Computed values

formula	symmetry	functional	result
CaZnTi2O6	C2/c	r2SCAN shifted to the HSE06 gap	refractive index in the long-wavelength limit 1.92; high-frequency dielectric constant ε∞ 3.69; n(589 nm) 1.96; long-wavelength refractive-index anisotropy 0.040; birefringence (λ = 589 nm) 0.042; reciprocal dispersive power 32
Ca2Pd6P (calcium palladium phosphide)	C2/m, #12	r2SCAN	elastic stiffness constant C11 162 GPa; elastic stiffness constant C12 81.1 GPa; elastic stiffness constant C13 105 GPa; elastic stiffness constant C22 179 GPa; elastic stiffness constant C23 95.9 GPa; elastic stiffness constant C33 148 GPa
Cu3SeTe3V	R3m, #160	r2SCAN	average Bader volume of Cu 15.7 Å3; average Bader volume of V 11.3 Å3; average Bader volume of Te 36.4 Å3; average Bader volume of Se 30.3 Å3
CaPd2P2	I4/mmm	r2SCAN	bulk elastic modulus 122 GPa